- Zn2Mo3O8 in P63mc, temperature: 300, mass of: Mo, mass: 183.8: Boltzmann equation in r2SCAN+U, with Mo's mass set to 183.8 fraction of κL due to wave-like tunneling at 300 K from the r2SCAN+U Boltzmann transport equation with one element's atomic mass altered 2.76 %, τ_4ph⁻¹/τ_tot⁻¹ of heat-carrying modes (300 K, BTE, r²SCAN+U, modified mass for one element) 4.3 %, mean free path above which phonons carry half of the heat at 300 K (Boltzmann transport equation, r²SCAN+U, altered mass for one element) 75.2 nm, lattice thermal conductivity along the a axis at 300 K from the Boltzmann transport equation using r²SCAN+U, with the mass of one element altered 11.60 W m-1 K-1, κph along b (300 K, Peierls–Boltzmann equation, r²SCAN+U, mass substitution on one element) 11.60 W m-1 K-1, lattice thermal conductivity along the c axis at 300 K (BTE, r2SCAN+U, one element's mass altered) 6.54 W m-1 K-1